DFT results

LDA predicts that tetragonal Ba₃In₂O₅Se (space group No. 123) (remark: doubtful: it includes the strain energy of another functional's geometry) has a formation energy from the elements of -2.32 eV atom⁻¹.
HSE06 predicts that tetragonal Co₃AgAl₄ (space group No. 123) (at 6 GPa) (remark: doubtful: the k-mesh, or the interpolation on it, may be too coarse) has a DOS near EF (about ±0.2 eV) of 0.268 states/eV per atom.
PBEsol predicts that Fe3Al (space group Fm-3m) (-3.6% uniaxial strain along [111], other dimensions held) has a M_orb for the most magnetic atomic species of 0.046 μB, a strain energy per atom of 20.08 meV/atom and a uniaxial stress (tension positive) of -16.25 GPa.
MACE-MPA-0+D3(BJ) (machine-learned potential) gives In2Si2O7 (space group Fd-3m) (+2% biaxial strain in the (001) plane, other dimensions held) a strain energy per atom of 13.01 meV/atom and a mean in-plane stress σ∥ (positive = tensile) of 10.23 GPa.
PBEsol predicts that rhombohedral PtNi₃O₆ (space group No. 146) (remark: not the ground state) has a formation energy from the elements of -0.75 eV atom⁻¹.
r2SCAN-L predicts that Ba3Fe2CuO8 (space group Pmmm) has a DOS near EF (about ±0.4 eV) of 0.252 states/eV per atom, a spin polarization around the Fermi energy of -20.96 % and a highest spin moment of any atom of 3.141 μB.
LDA predicts that trigonal CsKNaAs (space group No. 164) has a calculated lowest direct bandgap of 0.465 eV.
PBEsol predicts that Heusler TiRu₂Al has a formation energy from the elements of -0.74 eV atom⁻¹.
r2SCAN predicts that orthorhombic Co (space group No. 63) (ferromagnetic) has a DOS near EF (about ±0.4 eV) of 0.783 states/eV per atom, a spin polarization around the Fermi energy of -67.27 % and a highest spin moment of any atom of 1.928 μB. Experimentally, Co (P63/mmc) has an ordered moment of 1.72 μB (for Co, 0 K, neutron diffraction).
DSH gives SrCa4MgO6 (space group C2/m) a calculated band gap of 7.01 eV.
PBEsol+DMFT gives TiMnCo4 (space group F-43m) a largest persistent d-electron local moment in the paramagnet of 3.554 μB and a largest instantaneous d-shell moment m_inst of 3.709 μB.
HSE06 gives tetragonal CaTiO₃ (space group No. 140) (uniaxial [110] strain of +1.5%, laterally clamped) a calculated lowest direct bandgap of 3.790 eV, a strain energy per atom of 2.526 meV/atom and a uniaxial stress (tension positive) of 4.845 GPa. In the lab, unstrained CaTiO3 (orthorhombic perovskite, Pnma) shows a smallest direct gap of 3.5 eV (Gamma-Gamma, approximate).
r2SCAN gives rhombohedral Rb₄PtAs₂ (space group No. 166) (at 1.5 GPa) a volumetric change of -7.598 %.
r2SCAN gives orthorhombic MnFeCd (space group No. 62) a calculated band gap of 0.00 eV.
TPSS predicts that orthorhombic Ti₅Co₆Ni (space group No. 71) has a DOS near EF (about ±0.4 eV) of 0.809 states/eV per atom.
SevenNet-0 (machine-learned potential) gives tetragonal Fe₇Pt₉ (space group No. 139) (remark: not the ground state) a lowest optical phonon frequency at Γ (imaginary shown as negative) of 50.40 1/cm.
LDA gives tetragonal Ir₃Co (space group No. 139) (under uniaxial strain of -2% in the [001] direction) a DOS near EF (about ±0.2 eV) of 1.246 states/eV per atom, a Fermi velocity averaged over the Fermi surface of 4.118 10⁵ m/s and a highest spin moment of any atom of 0.000 μB.
HSE06 predicts that orthorhombic Sc₂Se₂Te (space group No. 71) (+1% biaxial strain parallel to (001)) has a V/N of 27.3 Å³/atom.
PET-OMat-S (machine-learned potential) predicts that tetragonal Nb₂MnIr₂NiAl₂ (space group No. 115) has an elastic stiffness coefficient c44 of 78.92 GPa, a Poisson's ratio from the Hill-averaged bulk and shear moduli of 0.386, a longitudinal sound velocity vl (polycrystalline) of 5.083 km/s, a speed of sound (shear waves, polycrystal) of 2.189 km/s and a Debye temperature from elastic constants of 301.9 K.
PBEsol predicts that IrCo4 (space group C2/m) (-1.6% uniaxial strain along [100]) has an a-axis length of 8.188 Å, a b of 2.556 Å, a lattice constant c of 6.111 Å, a D_calc of 12.83 g/cm³, a mean nearest-neighbour (NN) spacing of 2.437 Å and a shortest Co nearest-neighbour distance of 2.422 Å.
EAM (force field) predicts that tetragonal CoAg₅Al (space group No. 107) has a shear modulus (VRH average) of 36.54 GPa, an E_VRH of 98.81 GPa, an elastic stiffness coefficient c11 of 177.8 GPa, an elastic stiffness coefficient c12 of 67.31 GPa, an elastic stiffness coefficient c13 of 96.44 GPa and an elastic stiffness coefficient c33 of 128.8 GPa.
TASK predicts that 1T-TiTe₂ (space group No. 164) (under uniaxial strain of -0.5% in the [11-20] direction) has a DOS near EF (about ±0.2 eV) of 0.362 states/eV per atom and a Fermi velocity averaged over the Fermi surface of 3.978 10⁵ m/s.
r2SCAN gives tetragonal Sr₄PBiS (space group No. 107) (at 3 GPa) (remark: doubtful) an electron effective mass m* of 0.32 m0.
HSE06 predicts that tetragonal Ca₂InBi₅ (space group No. 139) has a DOS near EF (about ±0.2 eV) of 0.464 states/eV per atom.
r2SCAN predicts that hexagonal U₂Ni₃Al (space group No. 194) (remark: doubtful) has a V/N of 15.1 Å³/atom.
HSE06 predicts that orthorhombic Hf₆Co₄Cu₅Au (space group No. 38) (at 4 GPa) has a DOS near EF (about ±0.4 eV) of 0.399 states/eV per atom.
MACE-MPA-0 (machine-learned potential) gives tetragonal Mn₅Al₃ (space group No. 140) a lowest optical phonon frequency at Γ (imaginary shown as negative) of -80.04 1/cm.
SevenNet-l3i5 (machine-learned potential) predicts that cubic Cr₆AlP (space group No. 200) (remark: without LO-TO splitting) has a highest phonon wavenumber at q = 0 (without LO–TO splitting) of 414 1/cm.
PET-MAD-S 1.6 (machine-learned potential) gives orthorhombic Ba₃ZrTi₂O₉ (space group No. 65) (at 6 GPa) a V/N of 13.0 Å³/atom.
HSE06 predicts that TlVF8 (space group Amm2) has a maximum distance from V to its first-shell neighbors of 1.953 Å.
TM gives hexagonal Ti₃Rh₂In₃ (space group No. 189) a V/N of 17.4 Å³/atom.
TM gives tetragonal BaAu₂AlSn (space group No. 129) (at 1.5 GPa) a V/N of 23.3 Å³/atom.